First-principles data

[LAK on r2SCAN geometries] amorphous 1:3:2 indium-gallium-zinc oxide, Ga atom (bonded to 4 O; 3.85 Å from the defect) at an O vacancy (charge 0; the missing O was bonded to 1 In and 2 Ga; nearest metals Ga at 1.5 Å, Ga at 1.6 Å, In at 2.7 Å, Zn at 3.3 Å and In at 3.5 Å) (remark: such values missed their lab check; a learned potential made the glass): ⁷¹Ga quadrupole coupling C_Q (eQV_zz/h) = -16.2 MHz
[DFT-HSE06] low quartz (silica), defect pair of N replacing O and a Cu interstitial defect, charge +1, spin 1/2, about C1 symmetry, nucleus: O with 2 Si at 1.63 to 1.64 Å, 2.64 Å from the atom with the most spin: spin-up minus spin-down p occupation in the atom's PAW sphere = 0.011 electrons
[harmonic transition-state theory on optB88-vdW//rev-vdW-DF2] fragmentation of surface-bound W((CH3)3CN)2 into the adsorbates W((CH3)3CN) and (CH3)3CN on the tungsten (110) face (remark: the same calculation in rev-vdW-DF2 missed its lab check on barriers; no saddle, and the path may rise further): 200 °C forward rate constant, log10(k/s⁻¹) = 3.6, 300 °C forward rate constant, log10(k/s⁻¹) = 5.2, 400 °C forward rate constant, log10(k/s⁻¹) = 6.3
[PBEsol (partly with r2SCAN force constants) + T-matrix and Boltzmann transport] rutile SnO2 [P42/mnm], Ti on Sn's site, neutral, 1e20 defects/cm³ (remark: the same calculation in r2SCAN missed its lab check): average phonon-defect scattering rate at 1.5 THz = 0.41 ns⁻¹, average phonon-defect scattering rate at 2 THz = 1.3 ns⁻¹, average phonon-defect scattering rate at 3 THz = 15 ns⁻¹, average phonon-defect scattering rate at 4 THz = 13 ns⁻¹, average phonon-defect scattering rate at 6 THz = 38 ns⁻¹, average phonon-defect scattering rate at 8 THz = 100 ns⁻¹